Calculated properties

According to DFT-PBEsol, a (010) slab of monoclinic Li2ZrO3 (t_film = 13.6 Å) (remark: doubtful: it includes the strain energy of another functional's geometry) has a surface energy of 2.59 J/m2.

At the DFT-PBEsol level, Co substituting for Cu in AlCu (P4/mmm) (under +1.5% of biaxial strain in the (001) plane, 1 in 16) shows a density of states within about 0.4 eV of the Fermi level of 0.261 states/eV per atom.

According to DFT-r2SCAN, the (010) surface of Co4HfZrSi4 (C2/m) (7.4 Å film) has a density of states within about 0.2 eV of the Fermi level of 0.904 states/eV per atom.

According to RPBE, MnNiGe (P6_3/mmc, No. 194) (biaxially strained by -2% in the ordered crystal's own (0001) plane) has a density of states within about 0.4 eV of the Fermi level of 0.665 states/eV per atom, a spin polarisation near the Fermi level of -17.73 % and a largest spin moment on one atom of 2.842 μB.

According to HSE03, AgHF2 (R-3m, No. 166) has a calculated band gap of 3.26 eV.

At the DFT-r2SCAN level, substitutional Ag on the Zn site (site 5 of 5) in MgZn5O6 (Cm, No. 8) (on 1 of 15 sublattice sites) shows a substitution energy of 4.23 eV.

According to DFT-PBEsol, the (11-20) surface of wurtzite GaSb (P63mc) (4.3 Å film) has an ionization energy of 5.11 eV. When GaSb (F-43m) is measured, the ionisation energy is 4.76 eV.

According to DFT (LDA), HgSnN2 (P3m1, No. 156) has a density of states within about 0.2 eV of the Fermi level of 0.253 states/eV per atom and a mean Fermi velocity of 1.753 10⁵ m/s.